Hole transport in NaKS (space group Pnma, No. 62) was studied in HSE06 + SOC, where its maximum PF/τ at 300 K equals 9.6 ×10¹⁰ W/(m K² s), its maximum PF/τ at 600 K equals 19 ×10¹⁰ W/(m K² s) and its maximum PF/τ at 900 K equals 24 ×10¹⁰ W/(m K² s).